Simulation summary

[transition-state theory on HSE06-D3(BJ)//r²SCAN+rVV10] methylated amorphous SiO2 (a model of SiOCH), with 2.8 Si-CH3 and 1.4 OH per nm², tricarbonyl(trimethylenemethane)ruthenium adsorbed on a full inhibitor layer of pivalic acid (bound by tBuCOOH + OH* → C5H9O2* + H2O; 0.7 per nm²), 1.45 nm² cell, gas at 10 Pa (remark: not checked against measurements; one patch of a glass that a learned potential made; the slab may have a lower form; with estimated vibrations): lg θ_eq for molecular adsorption at 250 °C, with no reactions considered = -8.4
[transition-state theory on rev-vdW-DF2//r²SCAN+rVV10] pristine Cu(111), tetrakis(dimethylamido)hafnium adsorbed on a full inhibitor layer of butyl(dimethylamino)dimethylsilane (bound by SiMe2(nBu)(NMe2) → SiC8H20N* + ½ H2; 1.3 per nm²), A = 1.48 nm², P = 10 Pa (remark: not checked against measurements; with estimated vibrations): lg θ_eq for molecular adsorption at 250 °C, with no reactions considered = -8.9
[transition-state theory on rev-vdW-DF2//r²SCAN+rVV10] W(110)-(2×1)-O (0.5 ML, threefold hollow sites), (dimethylamino)trimethylsilane adsorbed, A = 1.13 nm², P = 10 Pa (remark: not checked against measurements): lg θ_eq for molecular adsorption at 250 °C, with no reactions considered = -7.7
[transition-state theory on rev-vdW-DF2//r²SCAN+rVV10] bare Mo(110), bis(diethylamino)silane adsorbed on a full inhibitor layer of (dimethylamino)trimethylsilane (bound by SiMe3(NMe2) → SiC5H14N* + ½ H2; 2.0 per nm²), 1.54 nm² cell, gas at 10 Pa (remark: not checked against measurements; with estimated vibrations): lg θ_eq for molecular adsorption at 250 °C, with no reactions considered = -10.8
[transition-state theory on HSE06-D3(BJ)//r²SCAN+rVV10] amorphous HfO2 with 6.7 OH per nm², aniline adsorbed, 1.19 nm² cell, gas at 10 Pa (remark: not checked against measurements; one patch of a glass that a learned potential made): lg θ_eq for molecular adsorption at 250 °C, with no reactions considered = -0.5
[transition-state theory on r²SCAN+rVV10] amorphous Al2O3 with 7.2 OH per nm², MoCl5 adsorbed on a full inhibitor layer of ethanol (bound by EtOH + OH* → C2H5O* + H2O; 5.4 per nm²), 1.11 nm² cell, gas at 10 Pa (remark: not checked against measurements; one patch of a glass that a learned potential made; the slab has a lower form; with estimated vibrations): lg θ_eq for molecular adsorption at 400 °C, with no reactions considered = -8.4
[transition-state theory on rev-vdW-DF2//r²SCAN+rVV10] chlorine-passivated Si₀.₅Ge₀.₅(100)-(2×1) surface with a single Cl on every dimer atom, PCl3 adsorbed, A = 1.22 nm², P = 10 Pa (remark: not checked against measurements; one random arrangement of the alloy): lg θ_eq for molecular adsorption at 250 °C, with no reactions considered = -10.0
[transition-state theory on rev-vdW-DF2//r²SCAN+rVV10] pristine Ru(0001), Hf(NO3)4 adsorbed on a full inhibitor layer of bis(dimethylamino)dimethylsilane (bound by SiMe2(NMe2)2 → SiC6H17N2* + ½ H2; 1.9 per nm²), A = 1.57 nm², P = 10 Pa (remark: not checked against measurements; the inhibitors move aside, over an unknown barrier; with estimated vibrations): lg θ_eq for molecular adsorption at 250 °C, with no reactions considered = 0.0
[transition-state theory on optB88-vdW//r²SCAN+rVV10] amorphous Si₃N₄ with surface densities of 4.3 NH₂ and 4.3 NH per nm², (cyclopentadienyl)tris(dimethylamido)hafnium adsorbed on a full inhibitor layer of CF3COOH (bound by CF3COOH + NH2* → C2O2F3* + NH3; 3.4 per nm²), less one molecule per cell,, A = 1.16 nm², P = 10 Pa (remark: not checked against measurements; one patch of a glass that a learned potential made; the slab has a lower form; with estimated vibrations): lg θ_eq for molecular adsorption at 250 °C, with no reactions considered = -3.5
[transition-state theory on optB88-vdW//r²SCAN+rVV10] bare (100) face of TiN, MoO2Cl2 adsorbed on a full inhibitor layer of 3-hexyne (bound by hexyne → C6H9* + ½ H2; 2.8 per nm²), less one molecule per cell,, A = 1.78 nm², P = 10 Pa (remark: not checked against measurements; its electronic state is in doubt; with estimated vibrations): lg θ_eq for molecular adsorption at 400 °C, with no reactions considered = 0.0
[transition-state theory on rev-vdW-DF2//r²SCAN+rVV10] silicon (100) surface, 2×1 dimer reconstruction, with one chlorine atom on each dimer atom, MoO2Cl2 adsorbed, A = 1.18 nm², P = 10 Pa (remark: not checked against measurements): lg θ_eq for molecular adsorption at 250 °C, with no reactions considered = -10.6
[transition-state theory on rev-vdW-DF2//r²SCAN+rVV10] amorphous TiO₂ film surface with an areal OH density of 4.1/nm², TiCl4 adsorbed on a full inhibitor layer of bis(dimethylamino)dimethylsilane (bound by SiMe2(NMe2)2 + H* → SiC4H12N* + C2H7N; 2.0 per nm²), less one molecule per cell,, A = 1.46 nm², P = 10 Pa (remark: not checked against measurements; one patch of a glass that a learned potential made; with estimated vibrations): lg θ_eq for molecular adsorption at 250 °C, with no reactions considered = -4.9
[transition-state theory on rev-vdW-DF2//r²SCAN+rVV10] pristine Co(0001), bis(ethylcyclopentadienyl)ruthenium adsorbed on a full inhibitor layer of acetic acid (bound by AcOH → C2H3O2* + ½ H2; 6.8 per nm²), less one molecule per cell,, A = 1.47 nm², P = 10 Pa (remark: not checked against measurements; with estimated vibrations): lg θ_eq for molecular adsorption at 250 °C, with no reactions considered = -7.0
[transition-state theory on HSE06-D3(BJ)//r²SCAN+rVV10] hydroxylated monoclinic ZrO2(-111), with 4.5 bridging OH per nm², MoCl5 adsorbed on a full inhibitor layer of aniline (bound by aniline + OH* → C6H6N* + H2O; 2.3 per nm²), less one molecule per cell,, 1.33 nm² cell, gas at 10 Pa (remark: not checked against measurements; with estimated vibrations): lg θ_eq for molecular adsorption at 400 °C, with no reactions considered = 0.0
[transition-state theory on r²SCAN+rVV10] bare (110) face of RuO₂, aniline adsorbed, A = 1.18 nm², P = 10 Pa (remark: r2SCAN+rVV10's magnetism here may be an artefact): lg θ_eq for molecular adsorption at 250 °C, with no reactions considered = 0.0